BaPBiO6 (space group P312) by HSE06 → compression modulus 107 GPa
Ti4AsInN2 (space group P-6m2) by PBEsol → compression modulus 164 GPa